Task: estimate the r²SCAN result for PdPtAuB in R3m.
Answer: D(EF) 0.24 per eV per atom

Task: estimate the r²SCAN result for orthorhombic B₄CrMn₂ in Immm.
Answer: D(EF) 0.37 per eV per atom

Task: estimate the r²SCAN result for tetragonal Al₅CaY₄ in P4/mmm.
Answer: D(EF) 0.40 per eV per atom

Q: What does r²SCAN give for monoclinic Ce₃N₆Pm₂Pr in C2/m?
A: The D(EF) is 0.52 per eV per atom.

Task: estimate the r²SCAN result for Hf3Ti3NiSb2 in P-62m.
Answer: D(EF) 0.67 per eV per atom

Q: What does r²SCAN give for hexagonal B₂CaRu₃ in P6/mmm?
A: The D(EF) is 0.66 per eV per atom.

Task: estimate the r²SCAN result for cubic Cu₆InSr₁₂ in Im-3.
Answer: D(EF) 0.78 per eV per atom

Task: estimate the r2SCAN+rVV10 result for cubic InTe in Pm-3m.
Answer: D(EF) 0.58 per eV per atom

Q: What does r²SCAN give for Cu2Au8In in C2/m?
A: The D(EF) is 0.28 per eV per atom.

Q: What does r²SCAN give for Mo2Cr4Al3C3 in C2/c?
A: The D(EF) is 0.44 per eV per atom.

Q: What does r²SCAN give for trigonal Au₂Ga₂LaMg in P-3m1?
A: The D(EF) is 0.47 per eV per atom.

Q: What does r²SCAN give for cubic CuMg₃Sr in Pm-3m?
A: The D(EF) is 0.46 per eV per atom.